* ScInN2 (space group P4/mmm), -0.5% uniaxial strain along [110]: LDA (remark: doubtful) mean electron effective mass 0.23 electron masses